Computed values

indium gallium zinc oxide (InGaZnO4) (#10), vacancy-vacancy pair (V_O–V_In), Ga and Zn ordered in rows, charge 0, spin 1/2, on the In site with 6 O at a mean 2.19 Å and the O site with 3 In and 1 Zn at a mean 2.12 Å, about Cs symmetry, nucleus: Zn with 5 O at 1.97 to 2.20 Å, 2.02 Å from the atom with the most spin by DD-PBE0 on HSE06 geometries -> ⁶⁷Zn quadrupolar coupling constant C_Q -7.58 MHz, ∫(ρ↑ − ρ↓) dV over the atom's Voronoi cell 0.007 electrons
methylated a-SiO2 (SiOCH model) with 2.8 Si-CH3 and 1.4 OH per nm², reaction O-H* + SiH2(NEt2)2 → O-SiH2(NEt2)* + HNEt2 (SiH2(NEt2)2 = bis(diethylamino)silane) at a full inhibitor layer of (dimethylamino)trimethylsilane (bound by SiMe3(NMe2) + H* → SiC3H9* + C2H7N; 0.7 per nm²), slab cell with a surface area of 1.45 nm² by r²SCAN+rVV10 (remark: an unconfirmed saddle; one patch of a glass that a learned potential made; the slab may have a lower form) -> interatomic distance between the reacting hydrogen and nitrogen atoms at the transition state 1.05 Å, interatomic distance between the reacting silicon and oxygen atoms at the transition state 2.34 Å, interatomic distance between the reacting oxygen and hydrogen atoms at the transition state 1.63 Å, interatomic distance between the reacting silicon and nitrogen atoms at the transition state 1.88 Å
HfO2(-111) (monoclinic, clean surface), one impact of a neutral 25 eV H atom, incident along the normal, on a line that passes 0.80 Å from O 1.2 Å below the top and 1.59 Å from Hf 1.2 Å below the top, slab at 0 K by r²SCAN molecular dynamics (remark: one trajectory, not a mean) -> projectile–Hf d_min over the whole run 1.37 Å, projectile–O d_min over the whole run 0.67 Å, largest kinetic energy acquired by a recoiling O atom of the target 0.84 eV, largest kinetic energy acquired by a recoiling Hf atom of the target 0.02 eV
β-trisilicon tetranitride, arsenic incorporated on the nitrogen sublattice, nitrogen site having 3 silicon neighbours, mean distance 1.74 Å, excess of spin-up over spin-down worth 0 μB at charge 0 and 1 μB at charge -1 by HISS (remark: one charge is never the lowest (negative U); from an extrapolated curve; such barriers missed their lab check, and real ones can be far lower) -> classical thermal barrier for electron capture from the 1D configuration-coordinate model, starting charge state 0 0.15 eV, ΔE_b for e⁻ capture (Marcus), initial charge state 0 0.17 eV, ΔE_b for h⁺ capture (Marcus), initial charge state -1 2.05 eV
second transition state in the aqueous cleavage of the Si-N bond of Si(NH2)2(OH)-NHSiH3 (a cluster model of silicon nitride) by water (helped by acetic acid), 3 further explicit waters, etchant at 1 mol/L, associative path; at this point: H transfer by ωB97M-V/SMD//B3LYP-D4 -> WBI of the Si–N bond to the leaving group 0.76, intrinsic atomic orbital (IAO) charge on the Si center 1.76 e, IAO charge on the leaving N -1.19 e
clean molybdenum (110) surface, reaction Mo(CO)6 → Mo(CO)5* + CO* at a full inhibitor layer of C6H6 (bound by C6H6 → C6H5* + ½ H2; 2.6 per nm²), slab cell with a surface area of 1.54 nm² by r²SCAN+rVV10 (remark: not checked against measurements; the inhibitors move aside, over an unknown barrier; the top may be a constrained point on the way into the layer) -> transition-state energy relative to the separated reactants 0.28 eV, change in transition-state energy on inhibition, inhibited minus uninhibited, most favourable site on each surface 5.59 eV
elemental silicon (Si), platinum substitutional, N↑ − N↓ equivalent to 1 μB at q = +1 and 0 μB at q = 0 by hybrid DFT (HSE06) (remark: the spin is unsure) -> ΔQ (+1/0) 2.43 amu^½ Å, maximum atomic displacement between charge states +1 and 0 0.15 Å
clean ruthenium (0001) surface, reaction C4H7O* + H2O → butanal + OH* at a full inhibitor layer of butanal (bound by butanal → C4H7O* + ½ H2; 3.8 per nm²), 1.57 nm² surface unit cell, gas-phase pressure of 10 Pa by transition-state theory on optB88-vdW//r²SCAN+rVV10 (remark: r2SCAN+rVV10 missed its lab check on layers' densities and losses; includes a rearrangement of the surface) -> Arrhenius activation energy for reaction from the adsorbed state (250 °C) 0.43 eV, log10 of the rate constant from the adsorbed state in s⁻¹ at 250 °C 8.5